pristine Mo(110), surface Mo atom (bonded to H and 10 Mo; 0.1 Å above the adsorbate-free surface's top heavy atom) beside intact adsorbed acetylacetone (enol), adsorbed at an areal density of 0.89/nm²
functional: r2SCAN+rVV10
molybdenum–hydrogen bond length: 2.12 Å
smallest bond length d(Mo–Mo): 2.68 Å
maximum bond distance r_max(Mo–Mo): 3.14 Å